- ZnMo₄Ti₅ in P4/mmm, no. 123: r2SCAN meta-GGA Vzz(Zn) -4.07 ×10²¹ V/m², η of the EFG at Zn 0.00, unsigned quadrupole coupling constant (QCC) of Zn 12.0 MHz, max. NQR freq. (Zn) 3.60 MHz